Computed values

* orthorhombic F₆TlVZn (Imma): r2SCAN+U per-atom electron population of the occupied Tl(6s) states 1.9, occupied Tl 6s band centre relative to the VBM -4.28 eV, per-atom electron population of the occupied Tl(6p) states 0.3, occupied Tl 6p band centre relative to the VBM -4.85 eV, per-atom electron population of the occupied Zn(3d) states 10, occupied Zn 3d band centre relative to the VBM -4.80 eV
* orthorhombic ordered Ba₀.₇₅Sr₀.₂₅Po (Cmmm): r2SCAN+rVV10 per-atom electron population of the occupied Ba(5p) states 6.0, occupied Ba 5p band centre relative to the VBM -12.93 eV, per-atom electron population of the occupied Po(6p) states 5.4, occupied Po 6p band centre relative to the VBM -1.12 eV
* tetragonal Ca₂SnO₄ (dicalcium stannate) (P4₂/ncm): DFT (r2SCAN) per-atom electron population of the occupied Sn(5s) states 0.6, occupied Sn 5s band centre relative to the VBM -6.30 eV, per-atom electron population of the occupied Sn(5p) states 0.9, occupied Sn 5p band centre relative to the VBM -3.37 eV, per-atom electron population of the occupied O(2p) states 5.2, occupied O 2p band centre relative to the VBM -1.45 eV
* K3LaGe2O7 (P63/mmc): DFT (r2SCAN) per-atom electron population of the occupied Ge(4s) states 0.5, occupied Ge 4s band centre relative to the VBM -6.34 eV, per-atom electron population of the occupied Ge(4p) states 1.0, occupied Ge 4p band centre relative to the VBM -3.21 eV, per-atom electron population of the occupied O(2p) states 5.0, occupied O 2p band centre relative to the VBM -1.49 eV
* cubic Ni₆PtSb (Fm3̄m): DFT (r2SCAN) per-atom electron population of the occupied Ni(3d) states 8.8, nickel 3d band centre (filled states only, Fermi level at zero) -2.17 eV, per-atom electron population of the occupied Pt(5d) states 9.1, platinum 5d band centre (filled states only, Fermi level at zero) -3.85 eV, per-atom electron population of the occupied Sb(5s) states 1.6, antimony 5s band centre (filled states only, Fermi level at zero) -11.11 eV
* orthorhombic ordered FeAs₀.₅P₀.₅ (Pmc2₁): DFT (r2SCAN) per-atom electron population of the occupied Fe(3d) states 7.0, iron 3d band centre (filled states only, Fermi level at zero) -2.25 eV, per-atom electron population of the occupied As(4s) states 1.6, arsenic 4s band centre (filled states only, Fermi level at zero) -12.13 eV, per-atom electron population of the occupied As(4p) states 3.6, arsenic 4p band centre (filled states only, Fermi level at zero) -4.67 eV
* tetragonal CeGe₂NiRu (P4/nmm): DFT (r2SCAN) per-atom electron population of the occupied Ru(4d) states 7.4, ruthenium 4d band centre (filled states only, Fermi level at zero) -2.14 eV, per-atom electron population of the occupied Ge(4s) states 1.3, germanium 4s band centre (filled states only, Fermi level at zero) -8.94 eV, per-atom electron population of the occupied Ge(4p) states 2.8, germanium 4p band centre (filled states only, Fermi level at zero) -3.22 eV
* orthorhombic AlLaRh (Pnma): DFT (r2SCAN) per-atom electron population of the occupied La(5d) states 2.3, lanthanum 5d band centre (filled states only, Fermi level at zero) -2.28 eV, per-atom electron population of the occupied La(4f) states 0.2, lanthanum 4f band centre (filled states only, Fermi level at zero) -1.77 eV, per-atom electron population of the occupied Rh(4d) states 8.4, rhodium 4d band centre (filled states only, Fermi level at zero) -2.57 eV
* orthorhombic C₁₄H₁₈N₃OP (Cmc2₁): r2SCAN+rVV10 per-atom electron population of the occupied C(2p) states 2.9, occupied C 2p band centre relative to the VBM -4.99 eV, per-atom electron population of the occupied H(1s) states 0.7, occupied H 1s band centre relative to the VBM -5.93 eV, per-atom electron population of the occupied P(3p) states 1.3, occupied P 3p band centre relative to the VBM -6.78 eV
* orthorhombic Au₂B₃Ir₄ (Amm2): DFT (r2SCAN) per-atom electron population of the occupied Ir(5d) states 7.8, iridium 5d band centre (filled states only, Fermi level at zero) -3.76 eV, per-atom electron population of the occupied Au(5d) states 9.7, gold 5d band centre (filled states only, Fermi level at zero) -4.25 eV, per-atom electron population of the occupied B(2p) states 2.5, boron 2p band centre (filled states only, Fermi level at zero) -5.31 eV
* monoclinic As₅GeSc₆ (C2/m): DFT (r2SCAN) per-atom electron population of the occupied Sc(3d) states 1.8, per-atom electron population of the occupied Ge(4s) states 1.5, germanium 4s band centre (filled states only, Fermi level at zero) -7.80 eV, per-atom electron population of the occupied Ge(4p) states 3.3, germanium 4p band centre (filled states only, Fermi level at zero) -1.26 eV, per-atom electron population of the occupied As(4s) states 1.6
* orthorhombic PdSn₂Y₃ (Pnma): DFT (r2SCAN) per-atom electron population of the occupied Sn(5p) states 3.3, tin 5p band centre (filled states only, Fermi level at zero) -2.20 eV